First-principles data

With DFT-HSE06, we obtain for the (001) face of orthorhombic Ru₃Rh₂CoAl₆ in #71 (18.8 Å thick film) a near-Fermi-level density of states (DOS, window half-width ≈ 0.2 eV) of 0.229 states/eV per atom. With DFT-PBEsol, we obtain for MnFe2Ge in Fm-3m a near-Fermi-level density of states (DOS, window half-width ≈ 0.2 eV) of 1.010 states/eV per atom, a mean Fermi velocity ⟨v_F⟩ of 1.406 10⁵ m/s, a spin polarization near the Fermi level of 94.65 % and a maximum spin magnetic moment on a single atom of 2.519 Bohr magnetons. Calculations on the (112̄0) face of rhombohedral AuBi₂Sb in #166 (10.7 Å thick film) with DFT (LDA) (remark: doubtful) yield a near-Fermi-level density of states (DOS, window half-width ≈ 0.2 eV) of 0.437 states/eV per atom. With DFT-r2SCAN, we obtain for the (001) face of orthorhombic SrLaAu₃ in #63 (9.1 Å thick film) a near-Fermi-level density of states (DOS, window half-width ≈ 0.2 eV) of 0.639 states/eV per atom. With DFT-r2SCAN, we obtain for the (110) surface of PtAu3 in P4/mmm (6.1 Å film) a near-Fermi-level density of states (DOS, window half-width ≈ 0.2 eV) of 0.428 states/eV per atom. With DFT-PBEsol, we obtain for the (110) face of tetragonal AgZn₂Ga in #123 (9.6 Å thick film) (remark: doubtful) a near-Fermi-level density of states (DOS, window half-width ≈ 0.2 eV) of 0.221 states/eV per atom. Calculations on the (110) face of tetragonal ScTiO in #129 (6.6 Å thick film) with DFT-PBEsol yield a near-Fermi-level density of states (DOS, window half-width ≈ 0.2 eV) of 0.849 states/eV per atom. With DFT-r2SCAN, we obtain for a (10-10) film of V2W (about 11 Å thick ({211} on the underlying cubic axes), with Nb for the outermost V) a near-Fermi-level density of states (DOS, window half-width ≈ 0.2 eV) of 1.073 states/eV per atom. Calculations on the (100) face of tetragonal ZrNb₂N in #129 (4.9 Å thick film) with DFT-HSE06 yield a near-Fermi-level density of states (DOS, window half-width ≈ 0.2 eV) of 0.534 states/eV per atom. Calculations on a (100)-oriented film of BaGa₃Al (ca. 11 Å thick, outermost aluminum exchanged for magnesium) with HISS (remark: doubtful) yield a near-Fermi-level density of states (DOS, window half-width ≈ 0.2 eV) of 0.401 states/eV per atom. Calculations on the (110) face of orthorhombic Mo₂RhNi in #47 (4.4 Å thick film) with DFT-PBEsol yield a near-Fermi-level density of states (DOS, window half-width ≈ 0.2 eV) of 1.042 states/eV per atom. Calculations on the (11-20) surface of NiAs-type ScTe in P63/mmc (6.1 Å film) with r²SCAN+SOC yield a near-Fermi-level density of states (DOS, window half-width ≈ 0.2 eV) of 0.699 states/eV per atom.